compound & symmetry & theory & formation energy [eV/atom] \\
\hline
monoclinic zirconium tin antimonide Zr$_{3}$Sn$_{4}$Sb$_{2}$ & C2, no. 5 & r2SCAN & -0.49 \\
BaLa2Ag3 & P4/mmm & r2SCAN & -0.24 \\
monoclinic gold indium silicide Au$_{4}$In$_{2}$Si & P2$_{1}$/m, no. 11 & r2SCAN & -0.09 \\
triclinic francium mercury tin sulfide Fr$_{2}$Hg$_{3}$Sn$_{2}$S$_{8}$ & P$\bar{1}$, no. 2 & r²SCAN+rVV10 & -0.65 \\
La4Zn2S & C2/m & r2SCAN & -0.82 \\
tetragonal yttrium iridium sulfide Y$_{3}$IrS$_{2}$ & I4/mmm, no. 139 & r2SCAN & -1.76 \\
monoclinic sodium thallium plutonium chloride Na$_{2}$TlPuCl$_{8}$ & P2/m, no. 10 & r²SCAN+rVV10 & -1.83 \\
tetragonal yttrium chromium silicide YCr$_{2}$Si$_{2}$ & I4/mmm, no. 139 & r2SCAN & -0.57 \\
tetragonal Ba$_{2}$Eu$_{2}$SbAsO & I4mm, no. 107 & r²SCAN+rVV10 & -1.91 \\
orthorhombic strontium ruthenium germanide SrRu$_{2}$Ge$_{3}$ & Cmcm, no. 63 & r2SCAN & -0.38 \\
tetragonal Li$_{2}$CaSiSe$_{4}$ & I$\bar{4}$2m, no. 121 & r2SCAN & -1.33 \\
Y4PNSe2 & P2/m & r2SCAN & -1.94 \\
LiV(SO4)2 & P1 & r²SCAN+U & -1.92 \\
tetragonal La-Au-Zn compound LaAu$_{8}$Zn$_{4}$ & I4/mmm, no. 139 & r2SCAN & -0.40 \\
TlPdNpS3 & P21/m & r²SCAN+rVV10 & -1.09 \\
tetragonal Ca-Pd-Zn-Bi compound Ca$_{2}$Pd$_{5}$Zn$_{2}$Bi & P4/mbm, no. 127 & r2SCAN & -0.65 \\
Cs4AcO4 & C2/m & r²SCAN+rVV10 & -1.85 \\
tetragonal Sc-Zn compound Sc$_{3}$Zn$_{5}$ & I4/mmm, no. 139 & r2SCAN & -0.36 \\
trigonal Li-Sn compound Li$_{13}$Sn$_{5}$ & P$\bar{3}$m1, no. 164 & r2SCAN & -0.44 \\
orthorhombic Nb-Mn-Al compound NbMnAl & Imma, no. 74 & r2SCAN & -0.33 \\
tetragonal nickel platinum tin oxide NiPtSnO$_{6}$ & P4$_{2}$nm, no. 102 & r²SCAN+U & -1.09 \\
Na2LiRhCl6 & R3 & r2SCAN & -1.59 \\
cubic Hf-Ag-Au-Zn compound HfAgAuZn & F$\bar{4}$3m, no. 216 & r2SCAN & -0.26 \\
Ba2Ir3Al9 & Cmcm & r2SCAN & -0.64 \\
rhombohedral Sr-Mg-Au compound Sr$_{2}$MgAu & R3m, no. 160 & r2SCAN & -0.42 \\
cubic Ca-Ni-Cu compound CaNi$_{4}$Cu & F$\bar{4}$3m, no. 216 & r2SCAN & 0.03 \\
La2Pt3Al5 & Cmc21 & r2SCAN & -1.01 \\
monoclinic Co-Zn compound Co$_{3}$Zn$_{22}$ & C2/m, no. 12 & r2SCAN & -0.06 \\
monoclinic lead manganese chromium oxide PbMnCr$_{2}$O$_{8}$ & C2/m, no. 12 & r²SCAN+U & -1.78 \\
monoclinic C$_{9}$H$_{6}$Cl$_{2}$N$_{2}$S & P2$_{1}$/c, no. 14 & r²SCAN+rVV10 & -0.02 \\
orthorhombic Ti-V-W compound TiVW & Imma, no. 74 & r2SCAN & 0.02 \\
monoclinic Tl$_{2}$PuI$_{4}$Br$_{2}$ & C2/m, no. 12 & r²SCAN+rVV10 & -1.07 \\